First-principles data

Within detailed balance with unit sticking on optB88-vdW//rev-vdW-DF2, SiCl₂I₂ on Si-terminated NbSi₂(10-12) (remark: the same calculation in rev-vdW-DF2 missed its lab check on binding energies) is found to have a desorption rate constant at 200 °C, log10(k/s⁻¹) of 9.9, a desorption rate constant at 300 °C, log10(k/s⁻¹) of 11.1 and a desorption rate constant at 400 °C, log10(k/s⁻¹) of 11.9.
Within DFT (PBEsol), rutile-type TiO₂ with 2 substitutional Al on the Ti sublattice and 1 vacancy on the O sublattice per 16-formula-unit cell (monodomain (110) epilayer, +1% biaxial strain, most stable arrangement identified, sp. gr. Cm, ideal rutile crystal axes a ≤ b, constant-strain conditions at 0 K) (remark: the same calculation in r2SCAN+rVV10 missed its lab check; the rutile cell can't hold a distortion that may lower it; for one orientation of the dopants; the cell is polar, so this may be a frozen ferroelectric's response; undoped rutile TiO2 comes out much too soft) is found to have a relative permittivity normal to the film between −1 and +1 MV/cm of 70.8, a field-induced polarization perpendicular to the film at 1 MV/cm, for the stiffer field polarity of 6.14 μC cm⁻² and a stored energy density U (E = 1 MV/cm, out of plane, stiffer polarity) of 3.04 J/cm³.
Within CCSD(T)//ωB97X-D3(BJ), the HfF₃⁺ + NH₃ + 2e⁻ channel in electron ionization of gas-phase HfF₃(NH₃) (remark: not checked against measurements) is found to have a thermochemical onset at 0 K of 8.92 eV.
A defect pair of an interstitial Cu atom and O-site C in monoclinic HfO₂ [P2₁/c] (charge -1, at a 4-fold site of O, C1 symmetry, local vibrational mode: the only one) was studied in DFT (r2SCAN) (remark: may lie within the host's longitudinal optical band), where its fraction of the mode's kinetic energy localized on the defect's C atom equals 0.85 and its fractional contribution to the mode kinetic energy from a Cu neighbour 1.91 Å away from the C of the defect equals 0.02.
The reaction Ru(EtCp)2 → C14H17Ru* + H* (by C-H scission, and then H2O leaves to the gas; Ru(EtCp)2 = bis(ethylcyclopentadienyl)ruthenium) at a full inhibitor layer of (dimethylamino)trimethylsilane (bound by SiMe3(NMe2) + H* → SiC3H9* + C2H7N; 2.8 per nm²) on Cu₂O(100) slab with 5.6 bridge-bonded OH per nm² (native Cu oxide model) (10 Pa gas pressure, 1.43 nm² cell) was studied in transition-state theory on r²SCAN+rVV10 (remark: not checked against measurements; a higher saddle may lie on the way; a surface atom is drawn up, over an unknown barrier; an unconfirmed saddle; with estimated vibrations), where its Arrhenius activation energy for reaction from the adsorbed state (250 °C) equals 2.70 eV, its log10 of the pre-exponential factor for the reaction from the adsorbed state in s⁻¹ at 250 °C equals 14.0, its base-10 logarithm of the unimolecular rate constant from the adsorbed state in s⁻¹ at 250 °C equals -12.0, its decadic logarithm of the reverse reaction rate constant, k in s⁻¹, at 250 °C equals 9.1 and its base-10 logarithm of the reactive sticking coefficient, 250 °C equals -30.3.
Within DFT (r2SCAN), LiMgPdSn [F-43m] (geometry optimized at the r²SCAN level) is found to have a specific Sharvin conductance, (001) plane of 0.613 ×10¹⁵ S/m², a specific Sharvin conductance, (110) plane of 0.614 ×10¹⁵ S/m² and a specific Sharvin conductance, (111) plane of 0.642 ×10¹⁵ S/m².
gaseous ScCp3 (name: tris(cyclopentadienyl)scandium) was studied in ωB97M-V//ωB97X-D3(BJ), where its proportion of C 2p character in the vertically ionised molecular orbital equals 98 % and its rms radius of the orbital vacated by ionization without geometry relaxation equals 2.8 Å.
the gas-phase dissociative ionization e⁻ + W(vinyl)Cl5 → WCl5⁺ + C2H3 + 2 e⁻ was studied in r²SCAN-D4//ωB97X-D3(BJ) (remark: not checked against measurements), where its thermochemical onset at 0 K equals 9.80 eV.
Within HSE06 ΔSCF on r²SCAN+rVV10 geometries, an N atom (in a molecule with no bond to the surface; bonded to 2 C and Zr; one of 4 alike) of intact adsorbed Zr(NMe2)4 on amorphous SiO₂ surface with Si-CH₃ species at an areal density of 4.1 nm⁻² (adsorbed at an areal density of 0.69/nm²) (remark: its lab check passed, but had no case like this; one small patch, and a learned potential made the glass) is found to have a N 1s binding energy (referenced to the vacuum level of the adsorbate-free surface, calibrated to one measured line) of 402.21 eV.
Within DFT (r2SCAN), an In atom (bonded to 5 O; 3.78 Å from the defect) at an O vacancy holding one H (charge -1; as H on metal; the missing O was bonded to 1 In, 1 Ga and 2 Zn; nearest metals In at 1.4 Å, In at 2.1 Å, In at 2.1 Å, Zn at 3.0 Å and Ga at 3.4 Å) in amorphous In-Ga-Zn oxide (In:Ga:Zn = 4:2:3) (remark: such values missed their lab check, which had only other elements; a learned potential made the glass; metals trap two of the electrons, and in HSE06 such forms are almost never as stable as charge +1) is found to have a C_Q(¹¹⁵In) of -185 MHz and an EFG tensor asymmetry of 0.64.
Within binary-encounter-Bethe (BEB) theory on Hartree-Fock orbitals with an ωB97M-V threshold, gaseous SiCpCl3 (name: trichloro(cyclopentadienyl)silane) (remark: not checked against measurements) is found to have an electron-impact total ionization cross section (TICS) at 10 eV of 0.244 Å², an electron-impact total ionization cross section (TICS) at 12 eV of 0.742 Å², an electron-impact total ionization cross section (TICS) at 15 eV of 2.59 Å², an electron-impact total ionization cross section (TICS) at 20 eV of 7.41 Å², an electron-impact total ionization cross section (TICS) at 30 eV of 14.5 Å² and an electron-impact total ionization cross section (TICS) at 50 eV of 20.5 Å².
RuCl₄(g) + 4 SiH(CH₃)₃(g) → Ru(s) + 4 SiCl(CH₃)₃(g) + 2 H₂(g) was studied in optB88-vdW//rev-vdW-DF2 (remark: this method missed its lab check, putting depositions too far uphill), where its electronic contribution to the reaction energy equals -5.86 eV, its Gibbs reaction energy at 200 °C, all gases at 1 bar each equals -6.19 eV, its Gibbs reaction energy at 300 °C, all gases at 1 bar each equals -6.25 eV and its Gibbs reaction energy at 400 °C, all gases at 1 bar each equals -6.32 eV.
Bis(diethylamino)silane adsorbed on a full inhibitor layer of aniline (bound by aniline → C6H6N* + ½ H2; 2.6 per nm²), less one molecule per cell, on bare Mo(110) (1.54 nm² cell) was studied in transition-state theory on r²SCAN+rVV10 (remark: not checked against measurements; with estimated vibrations), where its Arrhenius E_a for molecular desorption at 250 °C equals 3.04 eV, its log10 of the pre-exponential factor for molecular desorption in s⁻¹ at 250 °C equals 20.3, its log10(k_des/s⁻¹) for molecular desorption at 150 °C equals -16.0, its log10(k_des/s⁻¹) for molecular desorption at 250 °C equals -9.1 and its log10(k_des/s⁻¹) for molecular desorption at 350 °C equals -4.4.
A C atom (bonded to 3 H and Pt; 6.3 Å above the adsorbate-free surface's top heavy atom) of intact adsorbed Pt(MeCp)Me3 on clean CoSi₂(111) surface with Si–Co–Si trilayer termination (adsorbed at an areal density of 0.91/nm²) was studied in RPBE ΔSCF on r²SCAN+rVV10 geometries (remark: its lab check passed, but had no case like this; a charge-transfer final state, so the main line may lie higher), where its binding energy of the C 1s photoemission line (zero at the Fermi level, calibrated using one measured line) equals 284.21 eV.
SiHCl₃/C54-TiSi₂(001), clean surface (coverage 0.64 per nm², reacted: split into SiHCl2 (on Si and Ti) and Cl (on Ti), 1 Si-Cl bond opened) was studied in r²SCAN+rVV10 (remark: not checked against measurements; the thin slab distorts; the surface is metastable, as it has a lower form; other products may be lower), where its ΔE_ads, reactive, from the gas phase (exothermic < 0) equals -2.59 eV.
Gd-doped layered hexagonal AlN (16.7% of cation sites, layers held flat) (Al₄₀Gd₈N₄₈ SQS supercell, one configuration, coherent with wurtzite (0001) at +2% biaxial strain) was studied in DFT-LDA (remark: the same calculation in HSE06 missed its lab check; 4f levels left out), where its calculated electronic band gap (counting any defect levels) equals 1.73 eV.